* tetragonal Pt2AuZn3 (P4/mmm): r²SCAN formation energy -0.5 eV per atom
* tetragonal Rb2AuBr (P4/mmm): GGA-PBEsol orientationally averaged effective hole mass (harmonic average) 0.382 m_e, polycrystalline shear modulus in the Voigt-Reuss-Hill approximation 10.00 GPa, E_Hill 24.96 GPa, stiffness matrix element C11 30.29 GPa, stiffness matrix element C12 9.20 GPa
* Mg2GeS4 (Fd-3m): ωB97X theoretical bandgap 5.9 eV
* trigonal SrMg2F6 (P-31m): vdW-DF3-opt2 (remark: without LO-TO splitting) highest Γ-point phonon frequency 459 cm^-1
* rhombohedral B5P3AsSb (R3m): r2SCAN+rVV10 volume 13 Å³/atom
* KLa2TaS4O2 (P-1): r²SCAN softest optical mode frequency at q = 0 (negative if unstable) 53.14 cm^-1, ⟨ε∞⟩ 5.580, zero-frequency electronic refractive index (directional average) 2.362
* TaAlSi (Fdd2): HSE bulk modulus B 172 GPa
* trigonal Ti2CrN (P-3m1): GGA-PBEsol magnetic moment 0.0 μB/atom
* Rb2AuCl (R-3m): GGA-PBEsol (remark: without LO-TO splitting) highest Γ-point phonon frequency 118 cm^-1
* cubic Ca2ScNbO6 (Fm-3m): GGA-PBEsol (remark: without LO-TO splitting) highest Γ-point phonon frequency 892 cm^-1
* monoclinic Cd3ZnSe3Te (Cm), at 1.5 gigapascals: HSE theoretical minimum direct band gap 1.399 eV
* rhombohedral CaAl2B2O7 (R32), at 2 gigapascals: HISS theoretical bandgap 7.5 eV